Simulation summary

compound & symmetry & system & functional & result \\
\hline
tantalum rhodium carbide Ta$_2$RhC & R-3m, no. 166 & vanadium substitutional on tantalum, 1 in every 14 substituted & DFT-r2SCAN & density of states within about 0.4 eV of the Fermi energy 0.529 states/eV per atom \\
aluminum selenide AlSe & - & sheet & revTPSS & ionization energy 5.39 eV \\